DFT results

Ba3LaIr in P4/mmm, tetragonal by r2SCAN meta-GGA -> bandwidth of hyperbolic dispersion 0.00 eV, chroma in the L*a*b* color space 6, CIE 1976 lightness (L*) 74, CIELAB a* 6, CIE b* -2, lowest of the three principal plasma energies 1.79 eV
LaPtAl3 in I4mm, tetragonal by r2SCAN meta-GGA -> bandwidth of hyperbolic dispersion 0.00 eV, chroma in the L*a*b* color space 5, CIE 1976 lightness (L*) 79, CIELAB a* 4, CIE b* 4, lowest of the three principal plasma energies 4.12 eV
Nb2BSe in P6_3/mmc, hexagonal by r2SCAN meta-GGA -> bandwidth of hyperbolic dispersion 0.00 eV, chroma in the L*a*b* color space 6, CIE 1976 lightness (L*) 70, CIELAB a* 6, CIE b* 0.0, lowest of the three principal plasma energies 3.88 eV
aluminum (Al) in P6_3/mmc, hexagonal by r2SCAN meta-GGA -> bandwidth of hyperbolic dispersion 0.00 eV, chroma in the L*a*b* color space 1, CIE 1976 lightness (L*) 96, CIELAB a* 0.00, CIE b* 1, lowest of the three principal plasma energies 10.26 eV
NaCu2 in Fd-3m by r2SCAN meta-GGA -> bandwidth of hyperbolic dispersion 0.00 eV, chroma in the L*a*b* color space 4, CIE 1976 lightness (L*) 85, CIELAB a* 2, CIE b* 4, lowest of the three principal plasma energies 5.87 eV
Y2Sc4SiS5 in C2/m, monoclinic by r2SCAN meta-GGA -> bandwidth of hyperbolic dispersion 0.00 eV, chroma in the L*a*b* color space 12, CIE 1976 lightness (L*) 55, CIELAB a* -7, CIE b* -10, lowest of the three principal plasma energies 4.23 eV
CaAu2Si2 in I4/mmm, tetragonal by r2SCAN meta-GGA -> bandwidth of hyperbolic dispersion 0.00 eV, CIE 1976 lightness (L*) 71, CIELAB a* 2, lowest of the three principal plasma energies 5.49 eV, ratio of the second-largest to the largest principal plasma energy 0.89, flat-surface solar absorptance 44 %
MgGe in P4/mmm, tetragonal by r2SCAN meta-GGA -> bandwidth of hyperbolic dispersion 0.55 eV, chroma in the L*a*b* color space 18, CIE 1976 lightness (L*) 90, CIELAB a* -12, CIE b* 14, lowest of the three principal plasma energies 7.89 eV
Mg2Hg in P6222 by r2SCAN meta-GGA -> bandwidth of hyperbolic dispersion 0.00 eV, chroma in the L*a*b* color space 1, CIE 1976 lightness (L*) 94, CIELAB a* 0.00, CIE b* 1, lowest of the three principal plasma energies 4.98 eV
Ag2HgGeTeSe3 in Cm, monoclinic by r2SCAN+rVV10 -> bandwidth of hyperbolic dispersion 0.00 eV, chroma in the L*a*b* color space 3, CIE 1976 lightness (L*) 63, CIELAB a* 1, CIE b* 3, flat-surface solar absorptance 69 %
Li2Si in Pnma, orthorhombic by r2SCAN meta-GGA -> bandwidth of hyperbolic dispersion 0.42 eV, chroma in the L*a*b* color space 2, CIE 1976 lightness (L*) 73, CIELAB a* -1, CIE b* 1, lowest of the three principal plasma energies 1.61 eV
La2MgNS2 in P-3m1, trigonal by r2SCAN+rVV10 -> bandwidth of hyperbolic dispersion 0.66 eV, chroma in the L*a*b* color space 15, CIE 1976 lightness (L*) 43, CIELAB a* 12, CIE b* -10, lowest of the three principal plasma energies 0.97 eV